Simulation summary

GGA-PBEsol run on Hf1 In2 O7 Si1 (Cm) (remark: doubtful: it includes the strain energy of another functional's geometry) finished: energy of mixing from In2Hf2O7 and In2Si2O7 in the C2/m structure = 0.309 meV/atom